r2SCAN+rVV10 predicts that a short-circuited Hf(0001)/wurtzite Al₀.₇₅Sc₀.₂₅N(0001)/Hf(0001) capacitor (8 cation planes thick, ordered alloy with zigzag chains of the rarer cation, hcp Hf strained to fit the film, single domain, at the interface that the polarization points away from) (remark: not checked against measurements; an interface reacted) has an areal density of Sc(film)–Hf(electrode) contacts of 8.4 per nm², a smallest interatomic separation between film-side Sc and electrode-side Hf of 2.96 Å and a mean interfacial bond length between film Sc and electrode Hf of 3.00 Å.

r2SCAN+rVV10 gives a short-circuited Hf(0001)/wurtzite Al₀.₆₇Sc₀.₃₃N(0001)/Hf(0001) capacitor (8 cation planes thick, ordered alloy with zigzag chains of the rarer cation, hcp Hf strained to fit the film, single domain, at the interface that the polarization points away from) (remark: not checked against measurements; an interface reacted) an areal density of Sc(film)–Hf(electrode) contacts of 10.9 per nm², a smallest interatomic separation between film-side Sc and electrode-side Hf of 3.00 Å and a mean interfacial bond length between film Sc and electrode Hf of 3.02 Å.